DFT results

| Formula | Symmetry | Case | Theory | Remark | Result |
|---|---|---|---|---|---|
| orthorhombic InNiMg | #62 | - | r²SCAN+rVV10 | - | theoretical band gap E<sub>g</sub> 0.0 eV |
| orthorhombic Sn<sub>2</sub>Pb<sub>6</sub>S<sub>7</sub>Se | #47 | In<sub>Sn</sub>, substitution level 1/4 | HSE | - | theoretical HOMO-LUMO energy gap ΔE<sub>HL</sub> 0.000 eV |
| cubic Al<sub>2</sub>Ta<sub>3</sub>C | #213 | Ga<sub>Al</sub>, substitution level 1/8 | SCAN | doubtful: it includes the strain energy of another functional's geometry | substitution energy E<sub>sub</sub> 0.0 eV |
| rhombohedral Cu<sub>4</sub>BaAs<sub>2</sub> | #166 | Sn<sub>As</sub>, substitution level 1/8 | SevenNet-l3i5 (machine-learned potential) | - | substitution energy E<sub>sub</sub> 0.5 eV |
| hexagonal Co<sub>3</sub>CeB<sub>2</sub> | #191 | Al<sub>Co</sub>, substitution level 1/18 | HSE | - | density of states within about 0.4 eV of the Fermi energy 0.338 states/eV per atom |
| hexagonal CuKS | #194 | Va<sub>K</sub><sup>0</sup>, 24-atom supercell | RS-DDH | doubtful: the moment doesn't fit the electron count, so bands are partly filled on this k-mesh | theoretical maximum bandgap in the neighbourhood of the Fermi energy 1.396 eV; theoretical HOMO-LUMO energy gap ΔE<sub>HL</sub> 0.000 eV; net spin magnetization integrated over the cell 0.500 μB; maximum atom-resolved spin moment 0.033 μB |
| monoclinic Sn<sub>2</sub>CaBr<sub>6</sub> | #12 | atomically thin sheet, 3-layer-thick film | r²SCAN-L | - | EA 3.9 eV |
| triclinic TlHSnF<sub>6</sub> | #1 | Va<sub>F</sub><sup>0</sup> (site 6 of 6), 36-atom supercell, elemental reference states | GGA-PBEsol | - | energy of formation 3.9 eV |
| tetragonal Ba<sub>4</sub>P<sub>2</sub>S | #141 | F<sub>i</sub><sup>0</sup>, 28-atom supercell | GGA-PBEsol | - | net spin magnetization integrated over the cell 0.934 μB |
| scheelite-type MoCaO<sub>4</sub> | #88 | S<sub>O</sub>, substitution level 1/16 | HSE | - | lattice parameter a 5.344 Å; c-axis length 11.74 Å; ⟨d<sub>NN</sub>⟩ at the dopant site 2.170 Å; volumetric strain based on volume per atom 6.418 % |
| monoclinic AgOF(010) slab | #12 | 7.2 Å thick film | HSE | - | valence band maximum below the vacuum level 6.0 eV |
| tetragonal Ba<sub>2</sub>F<sub>2</sub>BrI | #99 | S<sub>Br</sub>, substitution level 1/4 | LDA | doubtful: differences from other cells or methods may come from unequal k-meshes, smearings or other settings | maximum atom-resolved spin moment 0.424 μB |
| SnGeSi6 | P3m1 | neutral Ge-on-Si antisite (site 4 of 6), 32-atom cell | r²SCAN | - | theoretical HOMO-LUMO energy gap ΔE<sub>HL</sub> 0.016 eV |
| tetragonal Zn<sub>2</sub>PtTa(110) slab | #99 | 8.0 Å thick film | r²SCAN | - | γ<sub>surf</sub> 1.9 J/m^2 |
| NpSi3 | P4/mmm | - | GGA-PBEsol | - | density of states within about 0.4 eV of the Fermi energy 1.141 states/eV per atom; maximum atom-resolved spin moment 2.162 μB |
| triclinic Al<sub>3</sub>In<sub>3</sub>N<sub>4</sub>P<sub>2</sub> | #1 | Se<sub>P</sub> (next to 4 Al), substitution level 1/4 | HSE | - | theoretical HOMO-LUMO energy gap ΔE<sub>HL</sub> 0.000 eV |
| trigonal CsGeSbBr<sub>6</sub>(11-20) slab | #149 | 10.8 Å thick film | GGA-PBEsol | - | EA 3.9 eV |
| ScGe | C2/c | Al substituting for Ge, 1 in 14 | MACE-MPA-0 (machine-learned potential) | - | substitution energy E<sub>sub</sub> 0.8 eV |
| (0 0 1) Na3HoCl6 surface | #14 | 20.1 Å film | GGA-PBEsol | - | EA 5.7 eV |
| AlZn<sub>2</sub>Y<sub>3</sub>Mg<sub>3</sub> | - | (10-10) thin film, slab thickness of about 13 Å, indexed in the ordered cell, Y atoms nearest the surface replaced with La | HSE | doubtful: the cells may differ in a second way, such as a distortion that only some of them made, so their differences needn't come from the stated change | WF 2.7 eV |
| monoclinic Hg<sub>2</sub>Mg<sub>2</sub>Se<sub>3</sub>S | #6 | - | GGA-PBEsol | - | electron effective mass m* 0.09 mₑ |
| orthorhombic Ir<sub>2</sub>W<sub>3</sub>NbTa<sub>4</sub> | #38 | - | HSE | - | theoretical band gap E<sub>g</sub> 0.0 eV |
| monoclinic Au<sub>2</sub>Ba<sub>4</sub>S<sub>4</sub>BrCl | #10 | - | B3PW91 | doubtful: the cells may differ in a second way, such as a distortion that only some of them made, so their differences needn't come from the stated change | theoretical band gap E<sub>g</sub> 3.5 eV |
| trigonal Cu<sub>2</sub>Ni<sub>3</sub>Ru(11-20) slab | #156 | 7.6 Å thick film | HISS | - | theoretical band gap E<sub>g</sub> 0.0 eV |
| cubic Ca<sub>3</sub>PBr<sub>3</sub> | #221 | - | mBEEF | - | electron effective mass m* 0.48 mₑ |
| trigonal Sc<sub>4</sub>C<sub>2</sub>F<sub>3</sub> | #164 | atomically thin sheet, 2-layer-thick film | HSE06+D3(BJ) | - | theoretical band gap E<sub>g</sub> 0.0 eV |
| tetragonal CuTaTi(100) slab | #129 | 9.5 Å thick film | r²SCAN+D3(BJ) | - | γ<sub>surf</sub> 2.8 J/m^2 |
| tetragonal PtBa<sub>3</sub>O<sub>4</sub> | #139 | Va<sub>Pt</sub><sup>0</sup>, 32-atom supercell | mBEEF | - | net spin magnetization integrated over the cell 2 μB; maximum atom-resolved spin moment 0.434 μB |
| monoclinic ZnBe<sub>2</sub>Te<sub>3</sub>(010) slab | #9 | 12.2 Å thick film | HSE | - | theoretical band gap E<sub>g</sub> 2.6 eV |
| orthorhombic ScLa<sub>3</sub>O<sub>6</sub>(010) slab | #38 | 14.0 Å thick film | MACE-MPA-0 (machine-learned potential) | doubtful: the cell's symmetry or starting geometry may have kept it from a lower structure | γ<sub>surf</sub> 1.5 J/m^2 |
| orthorhombic Mo<sub>2</sub>WTaSe<sub>8</sub> | #44 | Ga<sub>Mo</sub>, substitution level 1/4 | r²SCAN+D3(BJ) | doubtful: the cells may differ in a second way, such as a distortion that only some of them made, so their differences needn't come from the stated change | density of states within about 0.4 eV of the Fermi energy 0.428 states/eV per atom |
| orthorhombic ZnSc<sub>2</sub>N(001) slab | #63 | 4.4 Å thick film | GGA-PBEsol | - | WF 3.0 eV |